Computed values

At the PET-OMat-S (machine-learned potential) level, YSc2GaN4 (space group I-4m2, no. 119) (remark: without LO-TO splitting) shows a highest phonon wavenumber at q = 0 (without LO–TO splitting) of 577 cm-1.